Calculated properties

- Ni3N(10-11) [P6_322] contact to SnO2(101) [P4_2/mnm]: r2SCAN+rVV10 with HSE06 band edges (remark: this method failed a lab check: a barrier's change between two metals on one substrate) ΦBn -0.0321 eV, ΦBp 2.88 eV